We ran WC on Rh3Pt6Zn2Cd (C2/m) and found that its density of states within about 0.4 eV of the Fermi level is 0.786 states/eV per atom.